Calculated properties

1. amorphous InGaZnO4 of low density (5.53 g/cm³), O vacancy (charge +1; the missing O was bonded to 2 In and 2 Ga; nearest metals Ga at 1.9 Å, In at 2.1 Å, Ga at 2.5 Å, In at 2.6 Å and Ga at 3.4 Å): r²SCAN (remark: not checked against measurements; a learned potential made the glass; this form is never the stable one in HSE06) root-mean-square width of the entire electron spin resonance spectrum arising from indium, gallium and hydrogen hyperfine interactions 115.4 mT, rms width of the whole ESR spectrum from In, Ga and H hyperfine coupling with the dominant nucleus omitted 61.7 mT, unpaired-spin participation ratio relative to the cell size (about 170 atoms) 0.051
2. a-InZnO (In:Zn = 1:5), O atom (neighbours Zn at 1.95 Å (which has 4 O), Zn at 1.96 Å (4 O), Zn at 2.06 Å (4 O), Zn at 2.10 Å (4 O)), no defects, quench #2: LAK ΔSCF on r²SCAN geometries (remark: not checked against measurements; a learned potential made the glass) O 1s core-level binding energy shift relative to the O average in the defect-free film 0.35 eV
3. WCl₆ adsorbed on the clean W(110) surface, coverage 0.88 per nm², reacted: split into WCl4 (on W) and 2 × Cl (on W), 2 W-Cl bonds opened: vdW-DF2 (remark: the same calculation in r2SCAN+rVV10 missed its lab check) reactive chemisorption energy, gas-phase reference (negative = exothermic) -5.95 eV
4. silicon-rich hydrogenated amorphous silicon nitride (SiN:H) with 13% H (modelled as Si52N56H16), reaction Si-N + H2 → Si-H + H-N of one molecule with one Si-N bond, at one 1.71 Å bond picked as typical, with the attacked Si bonded to 4 N, and the leaving N to 3 Si at angles of 105° and 117° to the bond: PBE0-D3(BJ) on r²SCAN+rVV10 geometries (remark: not checked against measurements; the glass is a bond-switching model) ΔE(free molecule + empty glass → pre-reaction complex) -0.12 eV
5. CuAl₂ (copper dialuminide) [No. 140], F trapped at a vacancy of Cu, F at a site neighboring 2 Al: r²SCAN (remark: not checked against measurements; a site further from the vacancy may bind it more) Eb of interstitial F to the vacancy (no ZPE, Eb > 0 for attraction) -0.07 eV, vacancy trapping energy of interstitial fluorine with zero-point correction (positive when trapping is favorable) -0.07 eV
6. β-Si3N4(0001) with 6.0 OH and 6.0 NH per nm², reaction O-H* + Hf(MeCp)2Me(OMe) → O-Hf(MeCp)2(OMe)* + CH4 (Hf(MeCp)2Me(OMe) = methoxo(methyl)bis(methylcyclopentadienyl)hafnium), 1.50 nm² cell: optB88-vdW//r²SCAN+rVV10 (remark: r2SCAN+rVV10 missed its lab check on barriers; a lower path may exist; the slab has a lower form) ETS − EIS, with the adsorbed state as initial state (IS) 0.88 eV, ΔE‡ relative to the separated reactants -0.39 eV
7. H-covered Si(001)-2×1 with unrebonded SB steps, reaction Si3H8(g) + H* → Si2H5* + SiH4(g) (exchange with a surface group; the molecule's Si atom gives one of its own H atoms to the leaving group, and takes the surface's) at a surface Si atom at a step's edge, 4.73 nm² cell: RPBE//r²SCAN+rVV10 (remark: not checked against measurements) adsorption energy prior to reaction, negative for binding 0.29 eV, energy of the separated products relative to the separated reactants 0.32 eV, energy change from separated reactants to products still adsorbed on the surface 0.51 eV, energy cost of desorbing the gaseous product from the surface -0.19 eV
8. gas-phase reaction Al(CH3)3 + SiCl(OSiH3)3 → Al(CH3)2Cl + Si(CH3)(OSiH3)3, second reactant: a molecular model of a chloride; surface modeled: silica: r²SCAN-D4//ωB97X-D3(BJ) (remark: not checked against measurements) enthalpy of activation at 298 K (singlet pathway, from separated reactants) 61.3 kJ/mol
9. InAl7N8 [Cm], Na on In's site, an ordered alloy: DD-RSH-CAM emission FWHM at 300 K for electron capture in charge state -1 0.60 eV
10. the reaction CH2NCH2* → CH2N* + CH2* on Hf/N-terminated HfN(100): RPBE//rev-vdW-DF2 (remark: not checked against measurements; the program warned about an electronic state) reaction energy with each species adsorbed separately 0.10 eV
11. baddeleyite-type hafnia, yttrium at the hafnium position (Y_Hf), charge +1, spin 1, about C1 symmetry, nucleus: Y with 7 O at 2.17 to 2.36 Å, part of the defect, 2.36 Å from the atom with the most spin: DD-PBE0 on HSE06 geometries (remark: a lower, rearranged state exists; the isotropic part lacks core polarization) isotropic part of the ⁸⁹Y hyperfine tensor -0.65 MHz, ⁸⁹Y dipolar hyperfine coupling constant T (A∥ = A_iso + 2T) -0.84 MHz
12. metathesis reaction RhF₆ + AlCl₃ → RhClF₅ + AlCl₂F in the gas phase: PW6B95-D3(BJ)//ωB97X-D3(BJ) (remark: not checked against measurements; a lower saddle may exist) transition-state enthalpy at 298 K (relative to the separated reactants, quartet path, step 2 of 2) -164.1 kJ/mol
13. NiSi₂ (nickel disilicide) [No. 225], slip by 1/2[1-10] on (111), cut between adjacent atomic planes with a spacing of 1.55 Å: RPBE on r²SCAN geometries (remark: not checked against measurements) unstable stacking fault energy γ_usf with relaxation only normal to the slip plane 934 mJ/m²
14. a-InGaZnO (In:Ga:Zn = 1:3:6), Zn atom (bonded to 4 O; 2.60 Å from the defect) at an O vacancy holding two H (charge +2; as one H on metal and a hydroxyl; the missing O was bonded to 1 Ga and 3 Zn; nearest metals Ga at 1.7 Å, Zn at 2.0 Å, Zn at 2.1 Å, Zn at 2.4 Å and Ga at 3.3 Å): HSE06 on r²SCAN geometries (remark: such values missed their lab check; a learned potential made the glass; includes a lasting rearrangement of the glass) ⁶⁷Zn quadrupole coupling constant (C_Q) 17.5 MHz
15. cubic scandia, magnesium at the scandium position (Mg_Sc), charge -1, on the Sc site with 6 O at 2.12 Å, atom: O with 3 Sc at 2.05 to 2.13 Å and 1 Mg at 2.13 Å, 2.1 Å from the defect: PBEsol ΔSCF on r²SCAN geometries (remark: such values missed their lab check) O 1s core-level shift relative to the perfect crystal -0.47 eV
16. Mo(110) (clean surface), TaCl5 adsorbed on a full inhibitor layer of aniline (bound by aniline → C6H6N* + ½ H2; 2.6 per nm²), less one molecule per cell,, surface cell area 1.54 nm², p = 10 Pa: transition-state theory on optB88-vdW//r²SCAN+rVV10 (remark: not checked against measurements; with estimated vibrations) log10(θ) at adsorption-desorption equilibrium for the intact molecule, 400 °C, reactions ignored 0.0
17. gaseous BMe2(OMe): PBE0-D3(BJ) B-C bond length (central atom to ligand) 1.568 Å, B-O bond length (central atom to ligand) 1.361 Å, q(B) of the central atom, IAO 0.49 e, Bader partial charge on the B centre 2.12 e
18. O vacancy with added H near the amorphous HfO₂/amorphous In₂O₃ interface, 0.0 Å deep in a-HfO₂, measured from interface 1: HISS (remark: one site in one model; shallow levels aren't counted; the passivant doesn't stay bonded at the defect; includes a wider rearrangement of the stack; its depth differs with its charge) stable charge state q for any EF in the a-In₂O₃ gap 3 e
19. one Ag atom on free-standing graphene with a divacancy rebuilt as three pentagons and three heptagons, where it lands: r²SCAN+rVV10 Bader partial charge of silver 0.41 e, Hirshfeld spin population of Ag, N↑ − N↓ 0.00 Bohr magnetons, total magnetic moment 0 Bohr magnetons, shortest Ag–C distance d_min 2.20 Å
20. manganese–gallium neutral-atom pair in isolation, state: lowest found, energy reference: free atoms: scalar-relativistic ωB97M-V (remark: not checked against measurements) potential energy of interaction with the atoms 0.6 Å apart 664.1 eV, potential energy of interaction with the atoms 0.7 Å apart 390.6 eV, potential energy of interaction with the atoms 0.8 Å apart 242.2 eV, potential energy of interaction with the atoms 0.9 Å apart 151.8 eV, potential energy of interaction with the atoms 1 Å apart 95.68 eV, potential energy of interaction with the atoms 1.1 Å apart 61.42 eV
21. the reaction CH3OH* → CH3* + OH* on Sc/Si-terminated ScSi(010) (axes c < a < b): harmonic transition-state theory on r²SCAN+rVV10//rev-vdW-DF2 (remark: the same calculation in rev-vdW-DF2 missed its lab check on barriers) log10 of the fraction of gas-phase collisions with the surface that lead to reaction at 300 °C -1.2
22. H adsorbed on clean Rh(111), coverage 5.4 nm⁻², reaction 1/2 H2(g) → H(surface), periodic surface cell, 0.75 nm² in area: r²SCAN+rVV10 (remark: this method missed its lab check; its electronic state is in doubt; r2SCAN+rVV10's magnetism here may be an artefact) mean reaction energy between zero coverage and this coverage -0.62 eV, mean reaction energy between 4.0 nm⁻² and this coverage -0.62 eV
23. antipolar Pbca-HfO₂ with 6.25% O-site vacancies that are not charge-compensated, Hf₃₂O₆₀ periodic cell, no epitaxial constraint, relaxed lattice: GGA-PBEsol (remark: not checked against measurements) energy relative to the polar orthorhombic Pca2_1 phase -17.3 meV per formula unit
24. elementary step CH₃C(CH)NCCHN* → CH₃C(C)NCCHN* + H* at the Al/Co-terminated (110) surface of CoAl: harmonic transition-state theory on optB88-vdW//rev-vdW-DF2 (remark: the same calculation in rev-vdW-DF2 missed its lab check on barriers) log₁₀ of the forward rate constant kf (s⁻¹) at 200 °C 11.4, log₁₀ of the forward rate constant kf (s⁻¹) at 300 °C 11.9, log₁₀ of the forward rate constant kf (s⁻¹) at 400 °C 12.3, base-10 logarithm of the per-site reverse rate constant in s⁻¹ at 300 °C and unit coverages 7.4
25. first intermediate in the aqueous cleavage of the Si-Si bond of Si(SiH3)F2-SiH3 (a cluster model of silicon) by water (helped by ethylenediamine), 3 further explicit waters, etchant at 1 mol/L, associative path; at this point: adduct: ωB97M-V/SMD//B3LYP-D4 Wiberg bond index of the Si–Si bond to the leaving group 0.90, IAO-derived charge of the silicon center 1.16 e, partial charge on the leaving silicon from intrinsic atomic orbital analysis 0.28 e, bond order (Wiberg) of the new Si–O linkage 0.72
26. hydrogenated amorphous silicon (a-Si:H) containing 10% hydrogen (H₁₂Si₁₀₈ supercell), reaction Si-Si + HF → Si-F + H-Si of one molecule with one Si-Si bond, for cleavage of one 2.49 Å bond selected for a low saddle-point energy, between the attacked Si (bonded to 4 Si) and the leaving Si (bonded to 4 Si, at 82°, 111° and 132° to the bond): rev-vdW-DF2 on r²SCAN+rVV10 geometries (remark: barely checked against measurements; a learned potential made the glass; other bonds change too; some cells of the glass have a lower form; probably about 0.2 eV too low, to judge by coupled cluster on molecules; the highest of 2 saddles) transition-state energy relative to the gas-phase molecule and pristine glass 0.51 eV
27. scission of a ring bond in cyclo[C(O)CCHCHCH]*, yielding CHCHCHCCO*, on Cu(111): harmonic transition-state theory on RPBE//rev-vdW-DF2 log₁₀ of the forward rate constant kf (s⁻¹) at 200 °C 1.1, log₁₀ of the forward rate constant kf (s⁻¹) at 300 °C 3.4, log₁₀ of the forward rate constant kf (s⁻¹) at 400 °C 5.0, base-10 logarithm of the reverse reaction rate constant in s⁻¹ at 300 °C 4.6
28. a-InGaZnO (In:Ga:Zn = 2:1:1), Zn atom (bonded to 4 O; 3.59 Å from the defect) at an O vacancy (charge 0; the missing O was bonded to 3 In and 1 Zn; nearest metals Zn at 1.7 Å, In at 2.1 Å, In at 2.1 Å, In at 2.6 Å and In at 3.5 Å): HSE06 on r²SCAN geometries (remark: such values missed their lab check; a learned potential made the glass) ⁶⁷Zn quadrupole coupling constant (C_Q) 26.1 MHz
29. hafnon (hafnium silicate), phosphorus at the silicon position (P_Si), charge -2, spin 1/2, about C1 symmetry, nucleus: O with 2 Hf at 1.93 to 2.01 Å, 2.62 Å from the atom with the most spin: r²SCAN on HSE06 geometries (remark: this charge is never the stable one) ¹⁷O quadrupolar coupling constant CQ 1.39 MHz, spin density integrated over the atom's Voronoi cell 0.032 electrons
30. amorphous Al₂O₃ with 7.2 OH/nm², inhibitor layer of hexafluoroacetylacetone (enol) (bound by Hhfac + OH* → C5HO2F6* + H2O), 1.11 nm² of surface per supercell: HSE06-D3(BJ)//r²SCAN+rVV10 (remark: r2SCAN+rVV10 missed its lab check on layers' densities and losses; one patch of a glass that a learned potential made; the slab has a lower form) saturation coverage, until sites run out or further molecules gain over 1.0 eV less than the first 1.8 molecules per nm²
31. AlMe2Cl adsorbed on amorphous SiO2 with 2.1 OSiMe3 and 2.1 OH per nm², intact molecule, surface coverage 0.69 nm^-2: RPA@PBEsol//r²SCAN+rVV10 (remark: not checked against measurements; distant slab atoms move, so it may depend on the cell's size; one small patch, and a learned potential made the glass; counts from the monomer, though the vapour can be largely dimers; the surface is metastable, as it has a lower form) E_ads (negative for stable adsorption) -1.16 eV
32. reaction TiCpCl3* → Ti(cyclo[CCHCHCHCH])Cl3* + H* on Al-terminated γ-TiAl(110): r²SCAN+rVV10//rev-vdW-DF2 (remark: this method puts whole depositions too far uphill; the energy of spin polarization is rev-vdW-DF2's; the slab's lower magnetic state isn't used) reaction energy with each species adsorbed separately -0.94 eV